Computed values

crystal  symmetry  case  method  remark  result
α-quartz SiO2  P3221  N on O's site, charge 0, spin 1/2, about C1 symmetry, nucleus: O with 2 Si at 1.61 Å, 2.66 Å from the atom with the most spin  PBEsol on HSE06 geometries  -  isotropic ¹⁷O hyperfine coupling a -10.7 MHz; axial ¹⁷O hyperfine coupling b (A∥ = a + 2b) -7.03 MHz; quadrupole coupling eQVzz/h of ¹⁷O -4.80 MHz; net spin on the atom (in its Voronoi cell) 0.041 electrons
monoclinic HfO2  P21/c  C on O's site, charge -1, spin 1/2, on the O site with 4 Hf at a mean 2.20 Å, about C1 symmetry, nucleus: O with 4 Hf at 2.13 to 2.27 Å, 2.66 Å from the atom with the most spin  r2SCAN on HSE06 geometries  this charge is never the stable one; in a test radical the isotropic part was over 25% off the all-electron value  isotropic ¹⁷O hyperfine coupling a -8.90 MHz; axial ¹⁷O hyperfine coupling b (A∥ = a + 2b) -4.50 MHz
alpha-Al2O3  R-3c  Zn on Al's site, charge +1, spin 1, about C3 symmetry, nucleus: O with 3 Al at 1.90 to 1.99 Å and 1 Zn at 2.08 Å, with the most spin, mean of 3 alike  DD-PBE0 on HSE06 geometries  -  isotropic ¹⁷O hyperfine coupling a -18.6 MHz; axial ¹⁷O hyperfine coupling b (A∥ = a + 2b) -32.6 MHz; quadrupole coupling eQVzz/h of ¹⁷O -7.37 MHz; net spin on the atom (in its Voronoi cell) 0.393 electrons